Q: What does r2SCAN+D3(BJ)-ATM give for Bi2RbNaSe4 (space group C2) (remark: doubtful)?
A: The hole effective mass (harmonic mean over directions) is 2.127 mₑ.

Task: estimate the WC result for BiCaS2Br (space group C2/m).
Answer: hole effective mass (harmonic mean over directions) 1.911 mₑ

Q: What does LDA give for LiYRhP (space group F-43m)?
A: The hole effective mass (harmonic mean over directions) is 0.329 mₑ.

Task: estimate the r²SCAN result for SrNa2SiO4 (space group I-42m).
Answer: hole effective mass (harmonic mean over directions) 3.687 mₑ and maximum zone-centre vibrational frequency of the computational cell 867.3 cm⁻¹

Q: What does r²SCAN give for ScAgSnS3 (space group Cmc21)?
A: The hole effective mass (harmonic mean over directions) is 0.622 mₑ and the maximum zone-centre vibrational frequency of the computational cell is 348.0 cm⁻¹.

Task: estimate the TASK result for HgCdMg2Te4 (space group P3m1).
Answer: hole effective mass (harmonic mean over directions) 0.287 mₑ

Q: What does SCAN+rVV10 give for HfZnIn2N4 (space group Pm)?
A: The hole effective mass (harmonic mean over directions) is 0.415 mₑ.

Task: estimate the r²SCAN result for Fr2CsScF6 (space group I4/m) (remark: doubtful).
Answer: hole effective mass (harmonic mean over directions) 4.346 mₑ

Q: What does PBEsol give for TiAuAgLi2S4 (space group I222)?
A: The hole effective mass (harmonic mean over directions) is 0.663 mₑ, the G_VRH is 16.90 GPa, the aggregate Young's modulus Y (VRH) is 43.85 GPa, the maximum zone-centre vibrational frequency of the computational cell is 414.3 cm⁻¹, the Poisson's ratio (Voigt–Reuss–Hill average) is 0.297 and the isotropic aggregate VP is 3.589 km s⁻¹.

Task: estimate the PBEsol result for Mg4CsAs3 (space group P4/mmm).
Answer: hole effective mass (harmonic mean over directions) 1.039 mₑ, G_VRH 19.16 GPa, aggregate Young's modulus Y (VRH) 46.96 GPa, stiffness matrix element C11 78.60 GPa and stiffness matrix element C12 14.21 GPa

Q: What does r²SCAN give for Zn2SeTe (space group I-42d)?
A: The hole effective mass (harmonic mean over directions) is 0.298 mₑ.

Q: What does r²SCAN give for GaAl5N5P (space group R3)?
A: The hole effective mass (harmonic mean over directions) is 0.791 mₑ, the G_VRH is 102.3 GPa, the aggregate Young's modulus Y (VRH) is 256.7 GPa, the stiffness matrix element C11 is 330.2 GPa and the stiffness matrix element C12 is 120.4 GPa.

Task: estimate the r²SCAN result for BiTlLi2I4Br2 (space group P1).
Answer: hole effective mass (harmonic mean over directions) 0.725 mₑ

Q: What does PBEsol give for chalcopyrite CuBTe2?
A: The hole effective mass (harmonic mean over directions) is 0.210 mₑ, the G_VRH is 44.83 GPa, the aggregate Young's modulus Y (VRH) is 113.2 GPa, the stiffness matrix element C11 is 122.5 GPa and the stiffness matrix element C12 is 57.23 GPa.

Q: What does r2SCAN+rVV10+SOC give for ZnHg2MgTe4 (space group Pmm2)?
A: The hole effective mass (harmonic mean over directions) is 0.115 mₑ.

Task: estimate the r²SCAN result for Ag2CuLi3At6 (space group P31m).
Answer: hole effective mass (harmonic mean over directions) 0.534 mₑ

Q: What does LDA give for OsBeSi (space group I4mm)?
A: The hole effective mass (harmonic mean over directions) is 0.310 mₑ.

Q: What does PBEsol give for VNaCl6 (space group R-3) (remark: doubtful)?
A: The hole effective mass (harmonic mean over directions) is 2.157 mₑ.

Task: estimate the TASK result for MgK2Cl2I2 (space group I4/mmm).
Answer: hole effective mass (harmonic mean over directions) 1.467 mₑ

Q: What does rVV10 give for As4S7 (space group P-1) (remark: doubtful)?
A: The hole effective mass (harmonic mean over directions) is 0.661 mₑ.

Task: estimate the PBEsol result for BaSrSn (space group P4/nmm).
Answer: hole effective mass (harmonic mean over directions) 0.209 mₑ

Task: estimate the optB86b-vdW result for Be2LiNaAs2 (space group P-3m1).
Answer: hole effective mass (harmonic mean over directions) 0.357 mₑ

Task: estimate the PBEsol result for In2Al3As2Sb3 (space group R3m) (remark: doubtful: the gap is so narrow that the bands may be inverted).
Answer: hole effective mass (harmonic mean over directions) 0.079 mₑ

Task: estimate the PBEsol result for In5Cl2Br3 (space group C2/m) (remark: doubtful).
Answer: hole effective mass (harmonic mean over directions) 0.232 mₑ

Task: estimate the r²SCAN result for AlGa2In2N5 (space group Imm2).
Answer: hole effective mass (harmonic mean over directions) 0.898 mₑ

Task: estimate the TASK result for SnLaSbS6 (space group P312).
Answer: hole effective mass (harmonic mean over directions) 1.555 mₑ

Q: What does r2SCAN+SOC give for AlLi3P2 (space group Ibam)?
A: The hole effective mass (harmonic mean over directions) is 0.474 mₑ.

Task: estimate the PBEsol result for Rb2PbAs2 (space group Ibam).
Answer: hole effective mass (harmonic mean over directions) 1.115 mₑ, G_VRH 5.73 GPa, aggregate Young's modulus Y (VRH) 15.52 GPa, maximum zone-centre vibrational frequency of the computational cell 191.1 cm⁻¹, Poisson's ratio (Voigt–Reuss–Hill average) 0.355 and isotropic aggregate VP 2.330 km s⁻¹

Task: estimate the r²SCAN result for ScK2SbTe4 (space group P2/m).
Answer: hole effective mass (harmonic mean over directions) 0.593 mₑ

Q: What does PBEsol give for CdSnO3 (space group R3c)?
A: The hole effective mass (harmonic mean over directions) is 2.068 mₑ, the G_VRH is 72.10 GPa, the aggregate Young's modulus Y (VRH) is 188.6 GPa, the stiffness matrix element C11 is 297.4 GPa and the stiffness matrix element C12 is 144.5 GPa.

Q: What does TASK give for Al2MgSeS2Te (space group P1) (remark: doubtful)?
A: The hole effective mass (harmonic mean over directions) is 1.123 mₑ.

Task: estimate the PBEsol result for RbScZnBr4Cl2 (space group C2) (remark: doubtful).
Answer: hole effective mass (harmonic mean over directions) 2.909 mₑ